The reaction O-H* + MoCl5 → O-MoCl4* + HCl at a full inhibitor layer of pinacolborane (bound by HBpin + H* → BC6H12O2* + H2; 2.8 per nm²) on amorphous SiO₂ film surface with an areal OH density of 4.1/nm² (1.45 nm² slab cell, gas phase at 10 Pa) was studied in transition-state theory on rev-vdW-DF2//r²SCAN+rVV10 (remark: not checked against measurements; one patch of a glass that a learned potential made; the reference layer relaxed to a lower form; the slab has a lower form; with estimated vibrations), where its log10 k_fwd (k_fwd in s⁻¹, adsorbed reactant) at 400 °C equals -6.4.
Within transition-state theory on rev-vdW-DF2//r²SCAN+rVV10, the reaction [CH3S]* + HfCp(NMe2)3 → NMe2* + [CH3S]Hf(C5H5)(NMe2)2 (HfCp(NMe2)3 = (cyclopentadienyl)tris(dimethylamido)hafnium) at a full inhibitor layer of methanethiol (bound by MeSH + OH* → CH3S* + H2O; 3.3 per nm²), less one molecule per cell, on amorphous HfO₂ film surface with an areal OH density of 6.7/nm² (1.19 nm² slab cell, gas phase at 10 Pa) (remark: not checked against measurements; one patch of a glass that a learned potential made; with estimated vibrations) is found to have a log10 k_fwd (k_fwd in s⁻¹, adsorbed reactant) at 250 °C of -1.0.
The reaction Mo(CO)6 → Mo(CO)5* + CO at a full inhibitor layer of methanesulfonic acid (bound by MeSO3H + OH* → CH3SO3* + H2O; 3.6 per nm²), less one molecule per cell, on amorphous Al₂O₃ film surface with an areal OH density of 7.2/nm² (1.11 nm² slab cell, gas phase at 10 Pa) was studied in transition-state theory on rev-vdW-DF2//r²SCAN+rVV10 (remark: not checked against measurements; from a constrained structure, not a true saddle; one patch of a glass that a learned potential made; the slab has a lower form; with estimated vibrations), where its log10 k_fwd (k_fwd in s⁻¹, adsorbed reactant) at 250 °C equals -5.5.
Within transition-state theory on ωB97M-V//r²SCAN+rVV10, the reaction O-H* + Hf(NMe2)4 → O-Hf(NMe2)3* + HNMe2 (Hf(NMe2)4 = tetrakis(dimethylamido)hafnium) at a full inhibitor layer of butanal (bound by butanal + H* → C4H9O*; 3.0 per nm²) on hydroxylated monoclinic ZrO₂(1̄11) with 4.5 bridging OH nm⁻² (1.33 nm² slab cell, gas phase at 10 Pa) (remark: not checked against measurements; an unconfirmed saddle; with estimated vibrations) is found to have a log10 k_fwd (k_fwd in s⁻¹, adsorbed reactant) at 250 °C of -2.2.
Within transition-state theory on optB88-vdW//r²SCAN+rVV10, the reaction Ru(tmm)(CO)3 → Ru(CO)3* + tmm* (Ru(tmm)(CO)3 = tricarbonyl(trimethylenemethane)ruthenium) at a full inhibitor layer of CF3COOH (bound by CF3COOH → C2O2F3* + ½ H2; 6.1 per nm²) on clean copper (111) surface (1.48 nm² slab cell, gas phase at 10 Pa) (remark: not checked against measurements; a surface atom is drawn up, over an unknown barrier; from a constrained structure, not a true saddle; with estimated vibrations) is found to have a log10 k_fwd (k_fwd in s⁻¹, adsorbed reactant) at 250 °C of -15.7.
The reaction HfCp(NMe2)3 → Hf(C5H5)(NMe2)2* + NMe2* (HfCp(NMe2)3 = (cyclopentadienyl)tris(dimethylamido)hafnium) at a full inhibitor layer of pyridine (bound by pyridine → pyridine*; 2.5 per nm²) on clean ruthenium (0001) surface (1.57 nm² slab cell, gas phase at 10 Pa) was studied in transition-state theory on rev-vdW-DF2//r²SCAN+rVV10 (remark: not checked against measurements; the inhibitors move aside, over an unknown barrier; with estimated vibrations), where its log10 k_fwd (k_fwd in s⁻¹, adsorbed reactant) at 250 °C equals -8.0.
Within transition-state theory on HSE06-D3(BJ)//r²SCAN+rVV10, the reaction Mo(CO)6 → Mo(CO)5* + CO at a full inhibitor layer of 2,2,6,6-tetramethyl-3,5-heptanedione (enol) (bound by Hthd + NH2* → C11H19O2* + NH3; 1.7 per nm²) on amorphous Si3N4 with 4.3 NH2 and 4.3 NH per nm² (1.16 nm² cell, gas at 10 Pa) (remark: not checked against measurements; from a constrained structure, not a true saddle; its edge-sharing tetrahedra may be unusually reactive; one patch of a glass that a learned potential made; the slab has a lower form; with estimated vibrations) is found to have a log10 k_fwd (k_fwd in s⁻¹, adsorbed reactant) at 250 °C of -43.8.
Within transition-state theory on optB88-vdW//r²SCAN+rVV10, the reaction [C4H7O]* + Hf(MeCp)2Me(OMe) → Me* + [C4H7O]Hf(MeCp)2(OMe)* (Hf(MeCp)2Me(OMe) = methoxo(methyl)bis(methylcyclopentadienyl)hafnium) at a full inhibitor layer of butanal (bound by butanal → C4H7O* + ½ H2; 4.0 per nm²), less one molecule per cell, on clean tungsten (110) surface (1.48 nm² slab cell, gas phase at 10 Pa) (remark: not checked against measurements; from a constrained structure, not a true saddle; with estimated vibrations) is found to have a log10 k_fwd (k_fwd in s⁻¹, adsorbed reactant) at 250 °C of -1.1.
Within transition-state theory on rev-vdW-DF2//r²SCAN+rVV10, the reaction [C6H5O]* + MoO2Cl2 → Cl* + [C6H5O]MoO2Cl* at a full inhibitor layer of phenol (bound by phenol → C6H5O* + ½ H2; 2.6 per nm²) on clean molybdenum (110) surface (1.54 nm² slab cell, gas phase at 10 Pa) (remark: not checked against measurements; from a constrained structure, not a true saddle; the top may be a constrained point on the way into the layer; with estimated vibrations) is found to have a log10 k_fwd (k_fwd in s⁻¹, adsorbed reactant) at 400 °C of 5.0.
Within transition-state theory on rev-vdW-DF2//r²SCAN+rVV10, the reaction O-H* + MoCl5 → O-MoCl4* + HCl at a full inhibitor layer of (dimethylamino)trimethylsilane (bound by SiMe3(NMe2) + H* → SiC3H9* + C2H7N; 3.9 per nm²) on amorphous Ta₂O₅ film surface with an areal OH density of 4.7/nm² (1.27 nm² slab cell, gas phase at 10 Pa) (remark: not checked against measurements; a surface atom is drawn up, over an unknown barrier; from a constrained structure, not a true saddle; one patch of a glass that a learned potential made; the slab has a lower form; with estimated vibrations) is found to have a log10 k_fwd (k_fwd in s⁻¹, adsorbed reactant) at 400 °C of -19.0.
The reaction [C4H9O3P]H* + MoCl5 → [C4H9O3P]MoCl4* + HCl at a full inhibitor layer of butylphosphonic acid (bound by BuPO3H2 → PC4H10O3* + ½ H2; 5.6 per nm²) on pristine TiN(100) (1.78 nm² slab cell, gas phase at 10 Pa) was studied in transition-state theory on rev-vdW-DF2//r²SCAN+rVV10 (remark: not checked against measurements; from a constrained structure, not a true saddle; the adsorbed precursor is ionized, so this holds only at about one per cell; with estimated vibrations), where its log10 k_fwd (k_fwd in s⁻¹, adsorbed reactant) at 400 °C equals -36.6.
Within transition-state theory on rev-vdW-DF2//r²SCAN+rVV10, the reaction OH* + H2 → H* + H2O on native oxide of Co metal (wurtzite CoO(0001) model, 5.7 bridging OH groups per nm²) (1.40 nm² slab cell, gas phase at 10 Pa) (remark: r2SCAN+rVV10 missed its lab check on barriers; this method nearly closes the oxide's gap; with estimated vibrations) is found to have a log10 k_fwd (k_fwd in s⁻¹, adsorbed reactant) at 250 °C of 8.5.